formula  symmetry  system  method  result
Cu4Si  I4/m  (121) surface  RPBE  RPBE ΔE$_{ads}$(*H) -0.18 eV
NiLi$_3$Sb$_4$O$_{12}$  No. 1  -  DFT-r2SCAN  average volume per atom 10.7 Å³/atom